DFT results

reduced-density amorphous InGaZnO₄ (ρ = 4.75 g cm⁻³), O atom (neighbours Zn at 1.88 Å (which has 3 O), Zn at 1.94 Å (4 O), In at 2.12 Å (4 O); 2.99 Å from the defect) at an O vacancy (charge +1; the missing O was bonded to 3 In; nearest metals In at 2.2 Å, In at 2.3 Å, In at 3.0 Å, Zn at 3.2 Å and In at 3.7 Å) by r2SCAN (remark: a learned potential made the glass; this form is never the stable one in HSE06) => s-projected atomic spin population (PAW sphere) 0.008 electrons, l = 1 projected spin population in the atom's PAW augmentation sphere 0.035 electrons